Calculations on Al5Y (P4/mmm) with MACE-MPA-0 (machine-learned potential) yield a frequency of the lowest Γ-point optical mode (negative values denote imaginary frequencies) of 109.0 cm^-1. Calculations on Cu7Si (Fm-3m) (+0.5% [110] uniaxial strain) with HSE06 yield a frequency of the lowest Γ-point optical mode (negative values denote imaginary frequencies) of 79.64 cm^-1.